Computed values

According to r2SCAN+rVV10 with HSE06 band edges, SrTiO3 (100) with a tetragonal MoO2 (100) overlayer (remark: this method failed a lab check: a barrier's change between two metals on one substrate) has an n-type SBH of 1.20 eV and a p-type SBH of 2.13 eV.

According to r2SCAN with HSE06 band edges, a Tl contact on CdZnTe2 (001) (remark: this method failed a lab check: a barrier's change between two contacts on one III–V crystal; this method failed a lab check: a barrier's change between two nitrides or other such compounds on Si or Ge) has an n-type SBH of 0.782 eV and a p-type SBH of 0.695 eV.